DFT results

Task: estimate the r²SCAN+rVV10 result for RhVSe4 (space group Cm).
Answer: absorptive part of the interband relative permittivity at 0.5 eV 16, absorptive part of the interband relative permittivity at 0.75 eV 17, absorptive part of the interband relative permittivity at 1 eV 9.0, absorptive part of the interband relative permittivity at 1.25 eV 9.1, absorptive part of the interband relative permittivity at 1.5 eV 11 and absorptive part of the interband relative permittivity at 2 eV 15